Simulation summary

Fe7Ti5O18 in P1 was studied in r2SCAN+U with the gap of HSE06, with independent particles, where its film's extinction coefficient k at 248 nm equals 0.87 and its film's refractive index n at 248 nm equals 2.46.
hexagonal lithium borocarbide (LiBC) in P63/mmc, No. 194 was studied in r2SCAN with the gap of HSE06, with independent particles, where its film's extinction coefficient k at 248 nm equals 1.26 and its film's refractive index n at 248 nm equals 1.96.
monoclinic Ba2GeTe2S2 in P21/m, No. 11 was studied in r2SCAN+rVV10 with the gap of HSE06, with independent particles, where its film's extinction coefficient k at 248 nm equals 1.32 and its film's refractive index n at 248 nm equals 3.03.
Within r2SCAN, with independent particles, trigonal Sc3PtCu2 in P-3m1, No. 164 is found to have a film's extinction coefficient k at 248 nm of 2.18 and a film's refractive index n at 248 nm of 2.45.
monoclinic Na3Ti8O16 in Pm, No. 6 was studied in r2SCAN, with independent particles, where its film's extinction coefficient k at 248 nm equals 1.29 and its film's refractive index n at 248 nm equals 2.53.
Within r2SCAN, with independent particles, orthorhombic Pd2Au in Immm, No. 71 is found to have a film's extinction coefficient k at 248 nm of 1.83 and a film's refractive index n at 248 nm of 1.35.
Within r2SCAN+U with the gap of HSE06, with independent particles, hexagonal FeInO3 in P63/mmc, No. 194 is found to have a film's extinction coefficient k at 248 nm of 0.79 and a film's refractive index n at 248 nm of 2.40.
tetragonal Fe5GeB2 in I4/mcm, No. 140 was studied in r2SCAN, with independent particles, where its film's extinction coefficient k at 248 nm equals 1.94 and its film's refractive index n at 248 nm equals 2.20.
tetragonal Ti4CO in I41md, No. 109 was studied in r2SCAN, with independent particles, where its film's extinction coefficient k at 248 nm equals 2.39 and its film's refractive index n at 248 nm equals 1.82.
rhombohedral La6OsO12 in R-3, No. 148 was studied in r2SCAN with the gap of HSE06, with independent particles, where its film's extinction coefficient k at 248 nm equals 0.39 and its film's refractive index n at 248 nm equals 1.89.
Within r2SCAN+rVV10 with the gap of HSE06, with independent particles, tetragonal AgCuHgSiS4 in I-4, No. 82 is found to have a film's extinction coefficient k at 248 nm of 1.29 and a film's refractive index n at 248 nm of 3.06.
cubic cobalt(II) aluminate (CoAl2O4) in Fd-3m, No. 227 was studied in r2SCAN+U with the gap of HSE06, with independent particles, where its film's extinction coefficient k at 248 nm equals 0.00 and its film's refractive index n at 248 nm equals 1.95.
Within r2SCAN+rVV10 with the gap of HSE06, with independent particles, monoclinic Ag2HgSe2 in P21/c, No. 14 is found to have a film's extinction coefficient k at 248 nm of 2.08 and a film's refractive index n at 248 nm of 2.35.
monoclinic CrTi2Te4 in C2/m, No. 12 was studied in r2SCAN, with independent particles, where its film's extinction coefficient k at 248 nm equals 1.97 and its film's refractive index n at 248 nm equals 2.11.
Within r2SCAN, with independent particles, Ti2CuIn in P4/mmm is found to have a film's extinction coefficient k at 248 nm of 2.65 and a film's refractive index n at 248 nm of 2.52.
Within r2SCAN+U with the gap of HSE06, with independent particles, tetragonal chromium(III) tantalate (CrTaO4) in I41md, No. 109 is found to have a film's extinction coefficient k at 248 nm of 0.34 and a film's refractive index n at 248 nm of 2.77.
tetragonal AcIn5 in P4/mmm, No. 123 was studied in r2SCAN, with independent particles, where its film's extinction coefficient k at 248 nm equals 2.32 and its film's refractive index n at 248 nm equals 0.69.
Within r2SCAN+rVV10, with independent particles, rhombohedral As3Se2 in R-3m, No. 166 is found to have a film's extinction coefficient k at 248 nm of 3.23 and a film's refractive index n at 248 nm of 1.26.
Within r2SCAN with the gap of HSE06, with independent particles, K2Mn3S4 in P2/c is found to have a film's extinction coefficient k at 248 nm of 0.83 and a film's refractive index n at 248 nm of 2.45.
orthorhombic Sr3Pd3In in Cmcm, No. 63 was studied in r2SCAN, with independent particles, where its film's extinction coefficient k at 248 nm equals 1.50 and its film's refractive index n at 248 nm equals 1.06.
Within r2SCAN, with independent particles, Ba3Sc2O7 in I4/mmm is found to have a film's extinction coefficient k at 248 nm of 0.03 and a film's refractive index n at 248 nm of 2.25.
Within r2SCAN, with independent particles, monoclinic Sc2NiSi in P21/m, No. 11 is found to have a film's extinction coefficient k at 248 nm of 1.95 and a film's refractive index n at 248 nm of 2.00.
Sc5Ag2Si8 in Imm2 was studied in r2SCAN, with independent particles, where its film's extinction coefficient k at 248 nm equals 2.53 and its film's refractive index n at 248 nm equals 1.81.
monoclinic Cu2CoO4 in C2/m, No. 12 was studied in r2SCAN+U with the gap of HSE06, with independent particles, where its film's extinction coefficient k at 248 nm equals 0.94 and its film's refractive index n at 248 nm equals 1.42.